[DFT (r2SCAN)] orthorhombic Sc5 Te2 (space group #63): K_0 = 70 GPa
[r2SCAN+rVV10] Cs2HgNiCl6 (space group I4/mmm): K_0 = 40 GPa
[DFT (r2SCAN)] Ca7InNb8F48 (space group P-1): K_0 = 6 GPa
[r2SCAN+rVV10] GdInBr6 (space group C2): K_0 = 13 GPa
[DFT (PBEsol)] Cu2CdSiSe4 (space group Pmn21): K_0 = 69 GPa
[r2SCAN+rVV10] orthorhombic In1 La1 Se3 (space group #62): K_0 = 72 GPa
[r2SCAN+rVV10] monoclinic Ge1 Pb1 S2 (space group #14): K_0 = 36 GPa
[r2SCAN+rVV10] triclinic Ag1 In15 S8 Se16 (space group #1): K_0 = 16 GPa
[DFT (r2SCAN)] BaCuGa (space group P-6m2): K_0 = 42 GPa
[DFT (r2SCAN)] orthorhombic Cu1 O3 Si1 (space group #51): K_0 = 46 GPa
[DFT (r2SCAN)] rhombohedral B36 Pt1 Sc8 Ti9 (space group #166): K_0 = 226 GPa
[DFT (r2SCAN)] EuIn2 (space group P63/mmc): K_0 = 44 GPa
[DFT (r2SCAN)] CdZr(AsO4)2 (space group I-4m2): K_0 = 158 GPa
[DFT (r2SCAN)] tetragonal Pd2 Ru1 Ta1 (space group #123): K_0 = 253 GPa
[r2SCAN+rVV10] GeBrF (space group Pnma): K_0 = 16 GPa
[DFT (r2SCAN)] LaCu3Ru4O12 (space group Im-3): K_0 = 234 GPa
[r2SCAN+U+rVV10] rhombohedral CrCl3 (space group #148): K_0 = 24 GPa
[DFT (r2SCAN)] tetragonal Nb1 Si2 Zr2 (space group #127): K_0 = 159 GPa
[DFT (r2SCAN)] cubic Au2 La4 O1 (space group #227): K_0 = 66 GPa
[DFT (r2SCAN)] ilmenite CdTiO3 (space group R-3): K_0 = 171 GPa; vs lab value: CdTiO3 (perovskite, Pnma): bulk modulus 212 GPa (isotropic aggregate)
[r2SCAN+U+rVV10] tetragonal Ni1 O6 Ta2 (space group #136): K_0 = 216 GPa
[r2SCAN+rVV10] rhombohedral K3 Rb3 Se13 Sn3 Zn4 (space group #160): K_0 = 12 GPa
[r2SCAN+rVV10] tetragonal PdS: K_0 = 131 GPa
[DFT (r2SCAN)] orthorhombic In2 Ti3 Zn2 (space group #65): K_0 = 103 GPa